Calculated properties

amorphous oxide of In and Ga in the atomic ratio 3:1, O atom (bonded to 4 In; 3.19 Å from the defect) at an O vacancy (charge 0; the missing O was bonded to 3 In; nearest metals In at 1.6 Å, In at 2.2 Å, In at 2.6 Å, In at 2.8 Å and Ga at 3.0 Å) / HSE06 on r2SCAN geometries (remark: such values missed their lab check; a learned potential made the glass) / ¹⁷O QCC (C_Q): 3.94 MHz
hydroxylated α-cristobalite SiO2(101) (single silanols, 4.9 OH/nm²), Ru atom (in a molecule with no bond to the surface; bonded to 8 C) of intact adsorbed RuCpEt(CO)2, θ = 0.61 nm⁻² / r2SCAN+rVV10 / shortest Ru–C bond length: 1.85 Å / longest Ru–C bond length: 2.29 Å / height h above the top non-H atom of the adsorbate-free slab: 2.6 Å
amorphous oxide of Ga and Zn in the atomic ratio 5:1, Ga atom (bonded to 5 O; 3.60 Å from the defect) at an O vacancy holding one H (charge +1; as H on metal; the missing O was bonded to 3 Ga; nearest metals Ga at 1.9 Å, Ga at 2.0 Å, Ga at 2.1 Å, Ga at 3.0 Å and Ga at 3.5 Å) / LAK on r2SCAN geometries (remark: such values missed their lab check; a learned potential made the glass) / ⁷¹Ga quadrupolar coupling constant C_Q: 10.6 MHz
AlN, substitutional lithium impurity at the aluminum site adjacent to a substitutional carbon impurity at the nitrogen site, charge -2, spin 1/2, about C3v symmetry, nucleus: Al with 4 N at 1.83 to 1.91 Å, 4.88 Å from the atom with the most spin, mean of 3 alike / r2SCAN on HSE06 geometries / ²⁷Al quadrupolar coupling constant: -5.48 MHz / Voronoi atomic spin population ρ: 0.002 electrons
Ag diffusion along the coincidence interface of Cu(111) with C-terminated 3C-SiC(-1-1-1), periodic interface cell with 13:9 surface cells, 13.9° between the lattices, SiC strain -1.4% × -1.4% / RPBE (remark: the same calculation in r2SCAN missed its lab check; an idealized interface) / Arrhenius activation energy for diffusion along [-101], including any point-defect formation term: 1.05 eV / Arrhenius activation energy for diffusion along [1-21], including any point-defect formation term: 1.05 eV / change in diffusion activation energy from bulk to boundary (direction of lowest activation energy): -0.51 eV / segregation-corrected activation energy difference, Qgb + E_seg − Q_bulk (easiest direction): -0.60 eV
O_i near the a-Al2O3/a-InGaZn4O7 interface, 4.3 Å into the amorphous InGaZn4O7 from interface 1, bonded to 1 Ga + 1 In + 2 Zn at charge 0, bonded to 2 Al + 1 In + 1 Zn at charge -2, Fermi level at the VBM of amorphous InGaZn4O7, against O2 molecules / HSE06 (remark: one site in one model; the defect moves or rebonds away from this site; not checked against measurements) / E_f (q = 0): 1.01 eV
decomposition of *HCOOH to *HCO and *OH on CH2CHCH2-modified Mo(321) (CH2CHCH2 coverage 2.7 nm⁻²), 1.11 nm² of surface per periodic cell / r2SCAN+rVV10//rev-vdW-DF2 (remark: not checked against measurements) / reaction energy E_rxn, non-interacting separate adsorbates: -1.59 eV
α-Al2O3, substitutional yttrium impurity at the aluminum site adjacent to a substitutional yttrium impurity at the aluminum site, charge +2, spin 1, about C1 symmetry, nucleus: O with 3 Al at 1.89 to 2.01 Å and 1 Y at 2.52 Å, 7.33 Å from the atom with the most spin / HSE06 / p-orbital spin population in the atom's PAW sphere: 0.511 electrons
bare β-Si3N4(0001), reacted F2 (split into 2 × F (on Si)), coverage 0.67 per nm² / r2SCAN on r2SCAN+rVV10 geometries (remark: the surface is metastable, as it has a lower form; other products may be lower) / adsorbate-induced vacuum level shift relative to the adsorbate-free surface: 0.39 eV
gas-phase dissociative ionization e⁻ + Mn(OH)(hfac) → Mn(hfac)⁺ + OH + 2 e⁻, hfac: hexafluoroacetylacetonato / r2SCAN-D4//ωB97X-D3(BJ) (remark: not checked against measurements) / thermodynamic energy threshold E_thr at 0 K: 11.40 eV
a single Al adatom at a B step (with a triangular microfacet), with Mn in every second site of its edge, of Al(111) / RPBE (remark: the same calculation in r2SCAN+rVV10 missed its lab check on barriers; the added element's arrangement is assumed) / terrace hopping barrier, upper terrace: 0.000 eV / barrier to adatom hopping along the ascending step edge, on the lower terrace side: 0.521 eV / Ea for step descent by hopping (initial state at the upper step edge): 0.056 eV / ESB for a descending hop (descent transition state relative to terrace transition state): 0.115 eV / Eex for descent of the step (from the upper edge): 0.056 eV / Ehrlich–Schwoebel barrier for exchange (step-descent saddle energy minus terrace saddle energy): 0.115 eV
Ru [P63/mmc, #194], pair of substitutional copper (replacing ruthenium) and interstitial hydrogen atoms, 96-site cell, d_pair = 1.89 Å, 4 host neighbors in common, CN(H–Ru) = 5 / r²SCAN (remark: not checked against measurements) / binding energy of the complex (positive if association is favoured): 0.063 eV
clean (001) surface of WO3 in the monoclinic phase, band of the W-O stretch of O bonded to Hf and W (one mode per cell) at the reacting site after the step HfCl4 → HfCl3* + Cl*, cell covering 1.1 square nanometres / PBEsol (remark: such values missed their lab check in r2SCAN+rVV10; the product may have lower forms) / band position (harmonic approximation): 789 cm⁻¹
4H-SiC [P63mc, #186], carbon vacancy adjacent to a substitutional fluorine impurity at the carbon site, C_k–C_k site pair, M(q = 0) = 1 μ_B, M(q = -1) = 0 μ_B / HISS (remark: one vibration describes it poorly; such values missed their lab check) / Huang–Rhys S of the final charge state 0 after a vertical transition at the geometry of charge state -1: 23 / ħΩ (charge 0, 0/-1 configuration coordinate): 33 meV / Huang–Rhys S of the final charge state -1 after a vertical transition at the geometry of charge state 0: 20 / ħΩ (charge -1, 0/-1 configuration coordinate): 30 meV
Si4O5N2 layer on the (001) surface of silicon, Si atom (bonded to 2 N at 1.84 to 1.85 Å and 2 Si at 2.35 to 2.54 Å; 1.5 Å from the defect's centre; 1.4 Å into the amorphous Si4O5N2 from the interface) at an N vacancy (charge +1; 1.6 Å into the amorphous Si4O5N2 from the interface) in a stack / HSE06 ΔSCF (remark: atoms' shifts narrowly missed their lab check; one small model of the interface; the frozen core made Si's shifts 12% too large in test molecules) / defect-induced shift in the Si 2p binding energy of the same atom: 0.04 eV
non-crystalline In–Ga–Zn oxide with [In]:[Ga]:[Zn] = 1:1:4, Ga atom (with a share of the trapped electrons; neighbours O at 1.91, 1.91 and 1.93 Å; nearest metal Zn at 2.56 Å; 1.54 Å from the defect) at an O vacancy (charge 0; the missing O was bonded to 1 Ga and 2 Zn; nearest metals Ga at 1.5 Å, Zn at 1.7 Å, Zn at 2.2 Å, Zn at 3.1 Å and Zn at 3.2 Å) / HSE06 ΔSCF on r2SCAN geometries (remark: not checked against measurements; a learned potential made the glass) / Ga 2p core-level shift (CLS) from the mean Ga binding energy in the pristine film: -0.31 eV
ZrN [Fm-3m], Ge on Zr's site, rich limits set by the pure elements or spontaneous vacancies, ignoring other compounds / optB86b-vdW on r2SCAN geometries (remark: not checked against measurements) / heat of solution of bulk germanium at the Zr-rich limit: 4.89 eV / heat of solution of bulk germanium at the N-rich limit: 2.07 eV
aqueous-phase oxidation of In(OH)2(H2O)-PH2 (a model cluster for InP) with H2O2 at the In-P bond, 2 additional explicit water molecules, 1 M etchant, stepwise oxidation / PBE0-D3(BJ)/SMD//B3LYP-D4 (remark: this method missed its lab check; the change with temperature is unreliable; B3LYP-D4 and ωB97M-V disagree, so the saddle may be misplaced; the metal has fewer neighbors than in many solids, so may react far more easily than its film; the metal may hold too few waters; ωB97M-V's barriers on metals are below measured ones) / log10 k (Eyring, per bond, k in s⁻¹, 80 °C, 1 M etchant): -1.9
monoclinic (P21/c) HfO2 with Ba on 6.25% of the cation sites and Mo on 6.25% of the cation sites, stress-free, one quasi-random Hf28Ba2Mo2O64 cell / HSE06 on r2SCAN+rVV10 geometries (remark: not checked against measurements) / calculated Eg (counting any defect levels): 3.1 eV
baddeleyite (ZrO2), substitutional hydrogen impurity at the oxygen site, 3-fold O site, q = -1 / r²SCAN / H displacement from the ideal lattice site: 0.21 Å
GaN [P63mc, #186], Na interstitial at a threading edge dislocation, Burgers vector 1/3⟨11-20⟩, line along [0001], glide plane (1-100), core structure: 8 ring, one defect per 10.4 Å of line / r²SCAN (remark: this method missed its lab check in Si; the clean core has a lower form, which was corrected for; the core shifts or is rebuilt, so it depends on the defects' spacing) / binding energy to the dislocation in charge state +1 (positive = attractive): 3.81 eV
amorphous InGaZnO4 with 6.9 OH per nm², band of the Hf-O stretch of OH bonded to Ga and Hf (one mode per cell) at the reacting site after the step O-HfCl3* + H2O → O-HfCl2(OH)* + HCl (earlier: HfCl4 binds at O-H and loses Cl as HCl), 1.2 nm² cell / PBEsol (remark: not checked against measurements; one small patch, and a learned potential made the glass; other bonds also changed, which the equation doesn't show; the product may have lower forms) / absolute IR intensity A per cell (E-field perpendicular to the surface): 4.3 km/mol
second intermediate in the aqueous oxidation of the Si-Si bond of SiF3-SiH3 (a cluster model of silicon) by H2O2 with F⁻, 3 further explicit waters, etchant at 1 mol/L, its parts already together, multistep oxidation; at this point: adduct / B3LYP-D4/C-PCM / Si–Si_LG distance (LG: leaving group): 2.397 Å / d(Si–O) of the new bond: 1.832 Å / entering group–reaction centre–leaving group bond angle: 86 degrees
amorphous oxide of In and Zn in the atomic ratio 1:3, O atom (bonded to 2 In and 2 Zn; 3.24 Å from the defect) at an O vacancy holding one H (charge -1; as H on metal; the missing O was bonded to 3 In and 1 Zn; nearest metals Zn at 1.8 Å, In at 1.9 Å, Zn at 2.0 Å, In at 2.8 Å and In at 3.7 Å) / r²SCAN (remark: such values missed their lab check; a learned potential made the glass; it may ionize in a larger cell; metals trap two of the electrons, and in HSE06 such forms are almost never as stable as charge +1; includes a lasting rearrangement of the glass) / ¹⁷O QCC (C_Q): 2.05 MHz / asymmetry ηQ of the quadrupole coupling tensor: 0.81